Crystal; Space group; Case; expt.; Method; Remark; Result
monoclinic K4AgAuSb2; No. 12; -; -; DFT (PBE); -; "unit-cell parameter a 8.166 Å; cell parameter along the b axis 10.61 Å; lattice parameter c 6.471 Å"
orthorhombic Ba2CuO3; No. 71; -; -; PBE+D3(BJ); -; average DOS within approximately ±0.2 eV of the Fermi level 0.114 states/eV per atom
triclinic GaAl2PSbAs; No. 1; -; -; r2SCAN meta-GGA; doubtful; me* 0.36 mₑ
orthorhombic RbCdHg3As3; No. 25; -; -; DFT (PBE); -; mean interatomic distance between cadmium and its 5 nearest neighbouring atoms 2.939 Å
(001) orthorhombic Nb2CN surface; No. 59; 12.5 Å slab; -; DFT (PBEsol); -; theoretical energy band gap 0.00 eV
(110) orthorhombic IrCoNiCu surface; No. 25; 6.4 Å slab; -; DFT (PBE); doubtful; spin polarisation near the Fermi level -35.69 %
monoclinic Cd3Zn2S3Se2; No. 8; substitutional P impurity at the S site (next to 1 Cd and 3 Zn), 1 of 9 replaced; -; DFT (PBEsol); -; "unit-cell parameter a 13.39 Å; cell parameter along the b axis 4.045 Å; lattice parameter c 9.957 Å; average bond length at the dopant site (4 nearest neighbors) 2.358 Å; relative change in mean atomic volume 0.019 %"
tetragonal Ti5CN4; No. 87; substitutional Mn impurity at the Ti site (next to 2 C and 4 N), 20% Mn doping; -; DFT (PBE); -; "average DOS within approximately ±0.4 eV of the Fermi level 0.486 states/eV per atom; spin polarisation near the Fermi level 13.43 %; cell spin magnetic moment 3.133 μ_B; maximum spin magnetic moment on a single atom 2.996 μ_B"
(010) monoclinic zirconium dioxide surface; No. 14; 13.1 Å slab; -; HSE06@PBE; -; ionization energy 4.84 eV
(100) orthorhombic CdMnTe2 surface; No. 31; 9.2 Å slab; -; DFT (PBE); not the ground state; ionization energy 4.82 eV
monoclinic MgPbZr2S6; No. 6; neutral missing Zr atom, 30-site supercell; -; DFT (PBEsol); -; "theoretical largest Eg near the Fermi energy 1.200 eV; theoretical occupied-unoccupied gap 1.200 eV"
orthorhombic tantala (Ta2O5); No. 65; (010) surface, 13.1 Å slab; bulk Ta2O5 (phase not stated): band gap 3.85 eV (crystalline); DFT (PBE); -; theoretical energy band gap 0.96 eV
rhombohedral In3AlO6; No. 146; neutral missing In atom (site 3 of 3), 40-site supercell, all Δμ = 0 relative to the elemental phases; -; DFT (PBEsol); -; E_form 8.00 eV
hexagonal SiGe; No. 187; -; -; DFT (PBE); doubtful: it includes the strain energy of another functional's geometry; ΔEf 0.04 eV/atom
rhombohedral AlGaO3; No. 161; -; -; r2SCAN meta-GGA; -; atomic volume 9.0 A^3/atom
orthorhombic sodium bismuth sulfide (NaBiS2); No. 43; (010) surface, 8.8 Å slab; -; DFT (PBE); -; ionization energy 5.02 eV
monoclinic GeSiO4; No. 4; -; -; DFT (PBEsol); -; atomic volume 14.6 A^3/atom
(110) zinc-blende magnesium selenide surface; -; 4.2 Å slab; -; DFT (PBEsol); -; surface energy per unit area 0.44 J/m²
(11-20) hexagonal PbGe2C surface; No. 187; 5.9 Å slab; -; DFT (PBE); -; "average nearest-neighbor distance 2.141 Å; slab thickness between the outermost nuclei 5.141 Å; smallest interatomic separation 1.895 Å"
Ag4WO4; I4/mmm; (110) surface, 9.9 Å film; -; r2SCAN meta-GGA; -; ionization energy 4.91 eV
(11-20) rhombohedral Si2CGe surface; No. 160; 5.2 Å slab; -; DFT (PBE); -; vacuum work function 4.78 eV
tetragonal ZrHfO4; No. 115; neutral Hf-on-Zr antisite, (001)-oriented, in-plane biaxial strain of +1%, supercell size 24 atoms; -; HSE06@PBE; -; "theoretical largest Eg near the Fermi energy 6.153 eV; theoretical occupied-unoccupied gap 6.153 eV"
(11-20) rhombohedral LaNi2Si surface; No. 166; 8.0 Å slab; -; PET-MAD-S 1.6 (machine-learned potential); -; surface energy per unit area 1.52 J/m²
rhombohedral Hf4WC5; No. 166; substitutional Ti impurity at the Hf site (site 1 of 2), 1 of 12 replaced; -; DFT (PBE); -; average DOS within approximately ±0.4 eV of the Fermi level 0.193 states/eV per atom